Calculated properties

rVV10 gives AgCuSeO4 in I-4 a N(E) within ~0.2 eV of E_F of 0.339 states/eV per atom, a single-crystal elastic constant C11 of 95.94 GPa, a single-crystal elastic constant C12 of 96.30 GPa, a single-crystal elastic constant C13 of 41.97 GPa, a single-crystal elastic constant C33 of 38.77 GPa and a single-crystal elastic constant C44 of 13.85 GPa.
DFT (r2SCAN) predicts that NbCo2NiSi5 in P3m1 (+1.5% uniaxial strain along [1-100]) has a computed bandgap energy of 0.00 eV.
hybrid DFT (HSE06) predicts that BiMoN3 in #40 (ε_[100] = +2%, uniaxial) has a computed minimum direct energy gap of 1.840 eV, a strain energy per atom of 3.754 meV/atom and an axial stress under uniaxial loading (tensile positive) of 3.938 GPa.
r2SCAN+D3(BJ) predicts that MoTaS2Se2 in #187 (+0.8% equibiaxial strain in (0001)) has an atomic volume of 20.2 Å³ per atom.
DFT (r2SCAN) gives Mg3SnSe2Te2 in #160 (-2.4% equibiaxial strain in (11-20)) an atomic volume of 24.3 Å³ per atom.
r2SCAN+D3(BJ) predicts that TaMo3Se6Te2 in #8 (under uniaxial strain of +2% in the [100] direction, other dimensions fixed) has a mean nearest-neighbour (NN) spacing of 2.573 angstrom, a d_min(Mo–first shell) of 2.532 angstrom and a d_max from Mo to its first coordination shell of 2.731 angstrom.
DFT (LDA) predicts that MnGa2Al6 in #189 (67% unlike-species pairs, P-62m ordering) (remark: not the ground state; doubtful: it includes the strain energy of another functional's geometry) has an E_f of 0.00 eV atom⁻¹.
rev-vdW-DF2 gives LuHBrI in P3m1 an energy difference ΔE with respect to the P-3m1 arrangement having 10% dissimilar-atom pairs of 0.125 meV/atom.
MACE-MPA-0 (machine-learned potential) predicts that PdPt2Si4 in R-3m has a lowest optical phonon frequency at Γ (imaginary shown as negative) of 56.08 cm^-1.
DFT (r2SCAN) predicts that AlV3C2N2 in #187 (remark: doubtful) has an E_f of -0.66 eV atom⁻¹.
r2SCAN-L gives germanium disulphide in #92 a direction-averaged hole mass m_h (harmonic mean) of 0.912 m_0.
DFT-PBEsol gives Ba4CaTe5 in #166 a computed bandgap energy of 1.35 eV.
hybrid DFT (HSE06) gives ZnGaNO in #29 (ε_[100] = -3%, uniaxial) a computed minimum direct energy gap of 2.622 eV.
rev-vdW-DF2 predicts that Sr2TeCl2 in #166 (in the Sr2TeBr2 lattice) has a bulk modulus B_0 of 6 GPa.
DFT (LDA) predicts that L12 Fe3Ga (ε_[111] = -1.5%, uniaxial) has a magnetic moment of 1.60 μ_B/atom.
DFT-PBEsol gives Ca2HgO2Br2 in #12 a CBM effective mass of 0.48 m_0.